Calculated properties

Within r2SCAN+rVV10, a free-standing (001) film of 6 cation layers cut from tetragonal (P42/nmc) Hf0.5Zr0.5O2 (indexed on a 3.6 × 3.6 × 5.2 Å cell, Hf and Zr in alternate planes, at +1.5% biaxial strain, bare) (remark: not checked against measurements; it may have no barrier to the lower form; only metastable) is found to have a bond length averaged over cation layer 1 as counted from each of the two surfaces of 2.043 Å, a bond length averaged over cation layer 2 as counted from each of the two surfaces of 2.106 Å and a bond length averaged over cation layer 3 as counted from each of the two surfaces of 2.132 Å. a free-standing (10-10) film of 12 cation layers cut from α (corundum, R-3c) Al2O3 (indexed on a 4.8 × 4.8 × 13.0 Å cell, with 2 × (O replaced by 2 F) on each face per 62 Å² cell) was studied in r2SCAN+rVV10 (remark: not checked against measurements), where its bond length averaged over cation layer 1 as counted from each of the two surfaces equals 1.822 Å, its bond length averaged over cation layer 2 as counted from each of the two surfaces equals 1.877 Å, its bond length averaged over cation layer 3 as counted from each of the two surfaces equals 1.888 Å, its bond length averaged over cation layer 4 as counted from each of the two surfaces equals 1.900 Å, its bond length averaged over cation layer 5 as counted from each of the two surfaces equals 1.899 Å and its bond length averaged over cation layer 6 as counted from each of the two surfaces equals 1.898 Å. a freestanding AlN thin film with (110) surfaces and 10 cation layers derived from the Fm-3m rocksalt structure (2×2 slab, coverage of 5 H2O per 46 Å² on each face) was studied in r2SCAN+rVV10 (remark: not checked against measurements), where its bond length averaged over cation layer 1 as counted from each of the two surfaces equals 1.975 Å, its bond length averaged over cation layer 2 as counted from each of the two surfaces equals 1.975 Å, its bond length averaged over cation layer 3 as counted from each of the two surfaces equals 2.018 Å, its bond length averaged over cation layer 4 as counted from each of the two surfaces equals 2.014 Å and its bond length averaged over cation layer 5 as counted from each of the two surfaces equals 2.015 Å. a free-standing (011) slab of nonpolar orthorhombic (Pbcn) HfO2 with 8 cation layers (hkl in the 4.9 × 5.7 × 5.2 Å cell setting, 3 H2O/38 Å² adsorbed on each face) was studied in r2SCAN+rVV10 (remark: not checked against measurements), where its bond length averaged over cation layer 1 as counted from each of the two surfaces equals 2.075 Å, its bond length averaged over cation layer 2 as counted from each of the two surfaces equals 2.080 Å, its bond length averaged over cation layer 3 as counted from each of the two surfaces equals 2.082 Å and its bond length averaged over cation layer 4 as counted from each of the two surfaces equals 2.081 Å. an isolated slab of 4 cation layers cleaved from bulk rutile GeO2 (P42/mnm) along the (110) plane (p(2×1), both faces with 1 O replaced by 2 F apiece, per 36 Å² cell) was studied in r2SCAN+rVV10 (remark: not checked against measurements), where its bond length averaged over cation layer 1 as counted from each of the two surfaces equals 1.873 Å and its bond length averaged over cation layer 2 as counted from each of the two surfaces equals 1.887 Å. Within r2SCAN+rVV10, a free-standing (10-10) film of 4 cation layers cut from hexagonal (P-3m1) La2O3 (indexed on a 3.9 × 3.9 × 6.1 Å cell, 2×1 cell, with 5 H2O taken up on each face per 48 Å² cell) (remark: not checked against measurements) is found to have a bond length averaged over cation layer 1 as counted from each of the two surfaces of 2.526 Å and a bond length averaged over cation layer 2 as counted from each of the two surfaces of 2.448 Å.